When Si(Al) in AlN (charge -1, Cs symmetry, atom: the defect's Si, with 3 N and 2 Al as neighbours) is calculated with r²SCAN, the single-atom (Einstein) wavenumber (stiffest axis, with all other atoms held) is 536 cm-1, the single-atom (Einstein) wavenumber (middle axis, with all other atoms held) is 516 cm-1 and the single-atom (Einstein) wavenumber (softest axis, with all other atoms held) is 375 cm-1.
We ran r²SCAN molecular dynamics on the recoil ejection of H from the surface of Ge(100)-(2×1), with one OH and one H on each dimer, and every OH on the same side of the row (kick along the outward normal to the H atom, which has 1 H-Ge bond to the surface and lies 0.66 Å below the highest atom, 1.28 nm² cell at 0 K, one trajectory after a recoil of 3.303 eV) and found that its kinetic energy of the H along the normal (at 2.27 fs) is 2.29 eV, its kinetic energy of the H along the normal (at 5.27 fs) is 1.01 eV, its kinetic energy of the H along the normal (at 9.77 fs) is 0.45 eV and its kinetic energy of the H along the normal (at 16.11 fs) is 0.22 eV.
When Nb_4 on α-cristobalite SiO2(101) with 4.9 F/nm² (lowest heaped or upright form) is calculated with r²SCAN+rVV10, the shortest Nb-Nb distance within the cluster is 2.39 Å, the shortest distance to a surface O atom is 2.26 Å, the net Bader charge on the cluster is 1.23 e, the net Hirshfeld spin moment on the cluster is 0.0 μB and the adhesion energy against the free cluster frozen in this shape (positive if bound) is 2.21 eV.
When the product complex of the gas-phase ligand exchange Sn(N(CH3)2)4 + Zn(C2H5)2 → Sn(N(CH3)2)3(C2H5) + Zn(N(CH3)2)(C2H5) (singlet) is calculated with r²SCAN-D4//ωB97X-D3(BJ) (remark: not checked against measurements), the enthalpy at 298 K relative to the separated reactants is -111.6 kJ/mol.
When an In atom (bonded to 5 O at 2.00 to 2.29 Å) in amorphous oxide with a metal composition of In:Ga:Zn = 4:1:1 (defect-free, quenched sample 6) is calculated with HSE06 on r²SCAN geometries (remark: such values missed their lab check, which had only other elements; a learned potential made the glass), the quadrupole coupling C_Q of ¹¹⁵In is -379 MHz.
When Sn(C) in Si2CN4 in Aea2, No. 41 is calculated with HSE (remark: this charge state isn't settled), the distance from the Sn atom to its nearest neighbour, N (charge -2) is 1.97 Å, the displacement of the Sn atom from the lattice site (charge -2) is 1.40 Å, the distance from the Sn atom to its nearest neighbour, N (charge -4) is 1.98 Å and the displacement of the Sn atom from the lattice site (charge -4) is 1.47 Å.
We ran LC-ωPBE-D3(BJ)/SMD//B3LYP-D4 on the aqueous cleavage of the Si-Si bond of SiH(OSiH3)(SiH3)-SiH3 (a cluster model of silicon's native oxide) by F⁻ with NH4⁺ (3 further explicit waters, etchant at 1 mol/L, its parts already together, associative path) (remark: this method missed its lab check) and found that its Gibbs energy barrier at 25 °C (largest rise from the reactants or any minimum reached first) is 91.1 kJ/mol and its log10 of the Eyring rate per bond in s⁻¹ (25 °C, 1 mol/L of preassociated etchant) is -3.2.
When an ordered monolayer of the sulfonic acid C18H38O3S (R-SO3H → RSO3* + ½ H2, R = octadecyl) on bare NiAl(110) is calculated with optB88-vdW on rev-vdW-DF2 geometries (remark: this kind of calculation missed its lab check), the packing density with the lowest energy per molecule (out of 3.46 and 4.33) is 4.33 molecules/nm².